We ran r2SCAN+rVV10 on HgCPN (P21/m) and found that its average N nearest-neighbor distance is 1.167 Å and its average P nearest-neighbor distance is 1.763 Å.
When Ge2P3N (P21) is calculated with GGA-PBEsol, the average N nearest-neighbor distance is 1.700 Å and the average P nearest-neighbor distance is 2.008 Å.
We ran r²SCAN on Si2AsN3 (P21) and found that its average N nearest-neighbor distance is 1.550 Å and its average As nearest-neighbor distance is 1.933 Å.